formula & case & functional & remark & E(+1/0) − E$_{V}$, with E$_{V}$ of Si$_{0.5}$Ge$_{0.5}$ [eV] \\
\hline
F added to a regular Si-Si bond near the interface of SiO$_{2}$ on unstrained Si$_{0.5}$Ge$_{0.5}$(001) & 0.7 Å into the Si0.5Ge0.5 from interface 2 & TASK & one site in one model; a metastable level in HSE06; the same calculation in HSE06 missed its lab check & 0.18 \\